r2SCAN predicts that a Zn atom (bonded to 5 O; 3.25 Å from the defect) at interstitial H (charge -1; as H on metal; nearest metals Ga at 1.6 Å, In at 2.1 Å, In at 2.7 Å, Zn at 3.3 Å and In at 3.4 Å) in InGaZnO<sub>4</sub> with an amorphous structure (remark: such values missed their lab check; a learned potential made the glass; usually not the lowest form at this charge) has a quadrupole coupling C_Q of ⁶⁷Zn of 13.0 MHz and a field-gradient asymmetry η of 0.88.